DFT results

monoclinic hafnium oxide (P21/c, monoclinic), W_Hf-Zr_Hf associate, charge +1, spin 1/2, about C1 symmetry, nucleus: Hf with 7 O at 2.04 to 2.28 Å, 3.41 Å from the atom with the most spin by DD-PBE0 on HSE06 geometries (remark: hardly checked against measurements for such a metal; the isotropic part lacks core polarization) → ¹⁷⁷Hf isotropic hyperfine parameter a_iso 7.47 MHz, dipolar ¹⁷⁷Hf hyperfine coupling constant T (A∥ = a_iso + 2T) 0.67 MHz